Calculated properties

- rock-salt ScSb [Fm-3m], (001) surface, 11.8 Å film: PBE average nearest-neighbour interatomic distance 2.900 Å, z_max − z_min of the slab's atomic positions 9.124 Å, min. internuclear distance 2.851 Å
- PtTaSi₂ (100) [Pmn2₁, no. 31], 5.2 Å thin film: PBEsol average nearest-neighbour interatomic distance 2.450 Å, z_max − z_min of the slab's atomic positions 3.844 Å, min. internuclear distance 2.350 Å
- NaBi [P4/mmm], (110) surface, 14.4 Å film: PBEsol average nearest-neighbour interatomic distance 3.265 Å, z_max − z_min of the slab's atomic positions 12.49 Å, min. internuclear distance 3.165 Å
- Cd3SSeTe [Imm2], (100) surface, 6.6 Å film: PBE average nearest-neighbour interatomic distance 2.623 Å, z_max − z_min of the slab's atomic positions 5.093 Å, min. internuclear distance 2.531 Å
- rock-salt lanthanum monoselenide (110), 4.3 Å thin film: PBEsol average nearest-neighbour interatomic distance 2.883 Å, z_max − z_min of the slab's atomic positions 2.407 Å, min. internuclear distance 2.883 Å
- CdZn3O4 [P3m1], (11-20) surface, 4.9 Å film: PBEsol average nearest-neighbour interatomic distance 1.922 Å, z_max − z_min of the slab's atomic positions 3.693 Å, min. internuclear distance 1.855 Å
- ScCu3 [I4/mmm], (100) surface, 3.9 Å film: PBE average nearest-neighbour interatomic distance 2.561 Å, z_max − z_min of the slab's atomic positions 2.481 Å, min. internuclear distance 2.542 Å
- CoAl (cobalt aluminide) [R-3m, no. 166], (11-20) face, 9.4 Å thin film: PBEsol average nearest-neighbour interatomic distance 2.427 Å, z_max − z_min of the slab's atomic positions 8.233 Å, min. internuclear distance 2.328 Å